Simulation summary

Compound & Space group & Case & Functional & Remark & Result \\
\hline
Ru-Cu-Al compound Ru₂CuAl₆ & C2/m & pressure: 10 GPa & DFT (PBE) & - & density of states within about 0.2 eV of the Fermi level 0.208 states/eV per atom \\
ordered Hf₀.₂₅Zr₀.₇₅N & Cmmm & - & DFT-LDA & - & density of states within about 0.2 eV of the Fermi level 0.339 states/eV per atom \\
TiWAgCu2 & I4mm & - & DFT-LDA & - & density of states within about 0.2 eV of the Fermi level 0.887 states/eV per atom \\
TaMoS4 & P-6m2 & +2% biaxial strain in the (0001) plane & PBE+D3(BJ) & - & density of states within about 0.2 eV of the Fermi level 0.401 states/eV per atom; energy relative to the unstrained cell 11.27 meV/atom; mean in-plane stress, positive in tension 5.034 GPa \\
ruthenium disulfide & P6₃/mmc & - & DFT (PBE) & - & density of states within about 0.2 eV of the Fermi level 0.934 states/eV per atom \\
Ga-Al compound GaAl₆ & C2/m & - & DFT (PBE) & doubtful: the k-mesh, or the interpolation on it, may be too coarse & density of states within about 0.2 eV of the Fermi level 0.391 states/eV per atom \\
CrB-type nickel monoboride & - & - & DFT-LDA & - & density of states within about 0.2 eV of the Fermi level 0.273 states/eV per atom; mean Fermi velocity 4.923 10⁵ m/s \\
LiAgAl2Si2 & P-3m1 & - & DFT (PBE) & - & density of states within about 0.2 eV of the Fermi level 0.165 states/eV per atom \\
rhodium ditelluride & Pnnm & uniaxial [010] strain of -0.5% & DFT (PBE) & doubtful: the average over energy may be far from the value at the Fermi level itself, and can even change the other way & density of states within about 0.2 eV of the Fermi level 0.765 states/eV per atom \\
GaVCSi & P3m1 & - & DFT-LDA & - & density of states within about 0.2 eV of the Fermi level 0.654 states/eV per atom; mean Fermi velocity 2.616 10⁵ m/s; spin polarisation near the Fermi level 32.72 %; largest spin moment on one atom 0.487 μB \\
FeCoNi & P2/m & +1.6% uniaxial strain along [001], other dimensions held & DFT (PBE) & - & density of states within about 0.2 eV of the Fermi level 0.834 states/eV per atom; spin polarisation near the Fermi level -63.34 %; largest spin moment on one atom 2.675 μB; energy relative to the unstrained cell 2.945 meV/atom; uniaxial stress, positive in tension 5.383 GPa \\
silver gadolinium germanide AgGd₂Ge₂ & P4/mbm & - & DFT (PBE) & - & density of states within about 0.2 eV of the Fermi level 0.505 states/eV per atom; spin polarisation near the Fermi level -15.71 %; largest spin moment on one atom 6.832 μB \\
bismuth ruthenium aluminum oxide Bi₂RuAlO₆ & P4/mmm & - & r2SCAN meta-GGA & - & density of states within about 0.2 eV of the Fermi level 0.333 states/eV per atom \\
Zr2AlN & P63/mmc & -2% biaxial strain in the (0001) plane & DFT (PBE) & - & density of states within about 0.2 eV of the Fermi level 0.402 states/eV per atom; energy relative to the unstrained cell 12.18 meV/atom; mean in-plane stress, positive in tension -5.898 GPa \\
WRuN2 & P63/mmc & - & WC & - & density of states within about 0.2 eV of the Fermi level 0.713 states/eV per atom \\
Cu₂FCl & P4/mmm & pressure: 2 GPa & DFT (PBE) & doubtful & density of states within about 0.2 eV of the Fermi level 0.056 states/eV per atom \\
Zn₂AsI & P3m1 & - & DFT (PBEsol) & - & density of states within about 0.2 eV of the Fermi level 0.153 states/eV per atom; mean Fermi velocity 5.070 10⁵ m/s \\
Cu-Al compound CuAl₃ & C2/m & - & DFT (PBE) & - & density of states within about 0.2 eV of the Fermi level 0.347 states/eV per atom \\
A7 antimony & - & pressure: 1.5 GPa & DFT (PBEsol) & doubtful: the k-mesh, or the interpolation on it, may be too coarse & density of states within about 0.2 eV of the Fermi level 0.087 states/eV per atom \\
Fe-Co-Pt-Ni compound FeCoPtNi & Pmmm & - & SCAN & - & density of states within about 0.2 eV of the Fermi level 0.441 states/eV per atom; mean Fermi velocity 4.931 10⁵ m/s; spin polarisation near the Fermi level -29.32 %; largest spin moment on one atom 3.218 μB \\
Pd-Ni-In compound PdNiIn₃ & P3m1 & - & DFT (PBE) & - & density of states within about 0.2 eV of the Fermi level 0.306 states/eV per atom \\
PbSrRu2O6 & P4mm & - & DFT (PBE) & - & density of states within about 0.2 eV of the Fermi level 0.532 states/eV per atom; spin polarisation near the Fermi level 2.85 % \\
titanium iridium palladium silicide TiIrPd₂Si₄ & Pm & +2% equibiaxial strain in (001), other strain components zero & DFT (PBE) & - & density of states within about 0.2 eV of the Fermi level 0.303 states/eV per atom \\
TiNi5 & F-43m & on the lattice of ZrNi5 & DFT-LDA & - & density of states within about 0.2 eV of the Fermi level 1.137 states/eV per atom \\
Fe-Pt-Ni compound Fe₄PtNi₃ & Cmmm & uniaxial [010] strain of -1% & DFT (PBE) & - & density of states within about 0.2 eV of the Fermi level 0.630 states/eV per atom; spin polarisation near the Fermi level -46.48 %; largest spin moment on one atom 2.715 μB; energy relative to the unstrained cell 0.788 meV/atom; uniaxial stress, positive in tension -2.023 GPa \\
Ir₂GeSi₂ & I4/mmm & - & r2SCAN meta-GGA & - & density of states within about 0.2 eV of the Fermi level 0.343 states/eV per atom \\
cubic PbMoO₃ & - & keeping the BaMoO₃ lattice & r2SCAN meta-GGA & - & density of states within about 0.2 eV of the Fermi level 0.425 states/eV per atom; shear modulus (Hill average) 47.50 GPa; Young's modulus (Hill average) 130.5 GPa; elastic constant C11 268.3 GPa; elastic constant C12 124.2 GPa; elastic constant C44 35.73 GPa \\
palladium germanide Pd₂Ge & P6₃/mmc & - & DFT (PBEsol) & - & density of states within about 0.2 eV of the Fermi level 0.513 states/eV per atom \\
Cu₂ZnSnSTe₃ & P1 & uniaxial [001] strain of -2.4% & DFT-LDA & doubtful & density of states within about 0.2 eV of the Fermi level 0.048 states/eV per atom \\
Ta3NbC4 & Cmmm & -1.5% uniaxial strain along [001] & DFT (PBEsol) & - & density of states within about 0.2 eV of the Fermi level 0.324 states/eV per atom \\
strontium manganese silicide SrMnSi₂ & I4/mmm & pressure: 4 GPa & DFT (PBE) & doubtful & density of states within about 0.2 eV of the Fermi level 0.661 states/eV per atom \\
Pd-Cd compound PdCd₂ & I4/mcm & - & r2SCAN meta-GGA & doubtful & density of states within about 0.2 eV of the Fermi level 0.240 states/eV per atom \\